First-principles data

1. (1 1 0)-oriented tetragonal NiZnAl4 surface [I41/amd, no. 141], 6.1 Å film: SevenNet-l3i5 (machine-learned potential) surface energy 1.1 J/m²
2. rhombohedral LaAgAl4Ge2 [R-3m, no. 166], neutral point defect V_Ge, 32-atom cell, from the pure elements: rMS-RPBEl (remark: doubtful: it includes the strain energy of another functional's geometry) formation energy 1.8 eV
3. Hf5ZrZn2P2 [Cm]: PET-OMAD-S (machine-learned potential) volume 19 Å³ per atom
4. La2Pd3TiGe4 [P-4m2], neutral Pd vacancy (4-fold site), 30-atom cell, from the pure elements: DFT (PBEsol) formation energy 2.9 eV
5. monoclinic Ge9Si5 [Cm, no. 8], neutral point defect V_Ge (site 1 of 9), 42-atom cell, Si-rich: HSE06 hybrid DFT (remark: doubtful: it includes the strain energy of another functional's geometry) formation energy 3.4 eV
6. (1 0 0)-oriented tetragonal Ti4MoIr3 surface [I4/mmm, no. 139], 6.6 Å film: r2SCAN+SOC density of states within about 0.2 eV of the Fermi level 0.766 states/eV per atom
7. La2ScIr4Sb3 [C222], Ag substituting for Ir (site 1 of 3), 1 in 12: DFT (PBEsol) density of states within about 0.4 eV of the Fermi level 0.616 states/eV per atom
8. (0 0 1)-oriented orthorhombic LaZrCu surface [Cmcm, no. 63], 12.3 Å film: HSE06 hybrid DFT (remark: doubtful: it includes the strain energy of another functional's geometry) surface energy 1.2 J/m²
9. C14 NbCo2 [P63/mmc, no. 194]: DFT (PBEsol) density of states within about 0.4 eV of the Fermi level 1.466 states/eV per atom, spin polarisation near the Fermi level -5.59 %, largest spin moment on one atom 0.502 μB
10. (1 0 0)-oriented tetragonal AgCuAl surface [I4mm, no. 107], 4.7 Å film: DFT-LDA (remark: doubtful) work function 4.5 eV
11. orthorhombic TiMo2Ge6 [C222, no. 21], point defect Al_Ge (next to 5 Ge, 2 Mo and 3 Ti), 1 in 24: SevenNet-0 (machine-learned potential) substitution energy -0.5 eV
12. rhombohedral ZnS2C2O6F6 [R-3, no. 148], isolated sheet, 1 layer: MVS ionization energy 8.3 eV